DFT results

## FeCu2Zn4 [I4/mmm]
optB86b-vdW results
remark: doubtful: it includes the strain energy of another functional's geometry
formation energy from the elements: 0.09 eV atom⁻¹

## ordered MgSe₀.₅Te₀.₅ [R3̄m]
PBEsol results
elastic tensor component C13: 33.32 GPa
elastic tensor component C33: 104.5 GPa
elastic tensor component C44: 38.74 GPa
Poisson's ratio (Voigt–Reuss–Hill average): 0.231
polycrystalline longitudinal sound velocity: 4.814 km/s
polycrystalline transverse sound velocity: 2.847 km/s

## CsLiO₂Cl [Cm]
r²SCAN results
remark: without LO-TO splitting
maximum zone-center phonon frequency (no LO-TO splitting): 1214 cm⁻¹

## MgZr₃Au₂NiAl₂ [Amm2]
PBEsol results
ρ(300 K): 94.5 μΩ cm

## ordered Mg₀.₅Zn₀.₅Se₀.₂₅Te₀.₇₅ [P4̄m2]
vdW-DF results
theoretical band-gap energy: 1.53 eV

## Li₂HfCl₆ [R3̄], -3% axial strain along [112̄0] at fixed cross-section
PET-OMat-S+D3(BJ) (machine-learned potential) results
remark: without LO-TO splitting
maximum zone-center phonon frequency (no LO-TO splitting): 344 cm⁻¹

## NaSc2BiO6 [R3]
r²SCAN+D3(BJ)-ATM results
remark: doubtful
hole eff. mass (directional harmonic avg.): 5.002 m0

## HfTiRuPtSb₂ [Cc]
SevenNet-l3i5 (machine-learned potential) results
bulk modulus K: 153 GPa

## MgZrMn₄ [F4̄3m]
HSE06 results
remark: without LO-TO splitting
maximum zone-center phonon frequency (no LO-TO splitting): 327 cm⁻¹

## MgYSiGe₂ [P3m1]
r²SCAN+SOC results
average DOS within approximately ±0.2 eV of the Fermi level: 0.288 states/eV per atom

## FeB-type TiSi, +3.38% shear, axes [100] and [010]
MGGAC results
theoretical band-gap energy: 0.00 eV
measured: unstrained TiSi (Pnma): band gap = 0 eV (metallic, no gap)

## Zr₃PdCu₂Al₃ [P6̄2m]
LDA results
average DOS within approximately ±0.2 eV of the Fermi level: 0.487 states/eV per atom